DFT results

| Compound | Space group | Method | Remark | Result |
|---|---|---|---|---|
| Y2TlP3 | P-6m2 | PET-OMAD-S (machine-learned potential) | - | elastic stiffness constant C11 116.1 GPa; elastic stiffness constant C12 51.00 GPa; elastic stiffness constant C13 41.35 GPa; elastic stiffness constant C33 156.8 GPa; elastic stiffness constant C44 -53.90 GPa |
| GaBAsSb | R3m | PET-MAD-S 1.6 (machine-learned potential) | doubtful: it relaxed to a cell whose proportions differ from the given one's by over 8% | elastic stiffness constant C11 139.1 GPa; elastic stiffness constant C12 56.93 GPa; elastic stiffness constant C13 9.44 GPa; elastic stiffness constant C33 35.13 GPa; elastic stiffness constant C44 -8.99 GPa |
| SbAlPAs | P3m1 | DFT (PBEsol) | doubtful: the cell is unstable against strain in DFT | elastic stiffness constant C11 97.61 GPa; elastic stiffness constant C12 36.93 GPa; elastic stiffness constant C13 11.76 GPa; elastic stiffness constant C33 30.82 GPa; elastic stiffness constant C44 -15.73 GPa |
| La2YScO6 | P3m1 | SevenNet-l3i5 (machine-learned potential) | - | elastic stiffness constant C11 151.3 GPa; elastic stiffness constant C12 170.2 GPa; elastic stiffness constant C13 91.71 GPa; elastic stiffness constant C33 134.1 GPa; elastic stiffness constant C44 49.03 GPa |
| Au2Ga | I4/mmm | MACE-MPA-0 (machine-learned potential) | doubtful: it relaxed to a cell whose proportions differ from the given one's by over 8% | elastic stiffness constant C11 88.88 GPa; elastic stiffness constant C12 73.37 GPa; elastic stiffness constant C13 101.5 GPa; elastic stiffness constant C33 181.8 GPa; elastic stiffness constant C44 -1.88 GPa |
| CdPbSeTe | P3m1 | PET-MAD-S 1.6 (machine-learned potential) | - | elastic stiffness constant C11 41.10 GPa; elastic stiffness constant C12 29.49 GPa; elastic stiffness constant C13 32.51 GPa; elastic stiffness constant C33 36.73 GPa; elastic stiffness constant C44 -2.25 GPa |
| Tl5Cl4I | P4/mmm | PET-OMAD-S (machine-learned potential) | - | elastic stiffness constant C11 27.46 GPa; elastic stiffness constant C12 13.64 GPa; elastic stiffness constant C13 14.69 GPa; elastic stiffness constant C33 39.61 GPa; elastic stiffness constant C44 4.88 GPa |
| LiInIr4O8 | F-43m | SevenNet-0 (machine-learned potential) | - | elastic stiffness constant C11 107.2 GPa; elastic stiffness constant C12 113.3 GPa; elastic stiffness constant C44 28.40 GPa |